HSE06 hybrid DFT run on H_ad–Y_Mo complex, free-standing 2H-phase MoS2 single layer (remark: the same atoms are lower as another defect; not checked against measurements) finished: association energy (energy released on pairing) for neutral pair from neutral constituents = 1.56 eV